Simulation summary

KPF6 (R-3), (11-20)-oriented surface, slab thickness = 11.0 Å / r²SCAN / ionization potential 9.7 eV
YLaCa2 (P4mm), (1 1 0)-oriented surface, slab thickness = 5.3 Å / r²SCAN / work function φ 2.8 eV
VMnRuZn (F-43m), (110) surface, 8.3 Å film / PBEsol (remark: doubtful) / electronic DOS in a window of about ±0.2 eV centered on the Fermi energy 0.827 states/eV per atom / spin polarisation near the Fermi level -25.37 % / max. atomic spin moment ms 3.425 μ_B
Zr5Se4 (I4/m) / HISS / calculated energy band gap 0.0 eV